DFT results

rev-vdW-DF2 run on cyclo[CCH(O)CHCHCHCH]_ads → cyclo[CCCH(O)CHCHCH]_ads + H_ads at the ruthenium (101̄1) surface (remark: not checked against measurements) finished: ΔE of reaction with adsorbates at infinite separation = -0.05 eV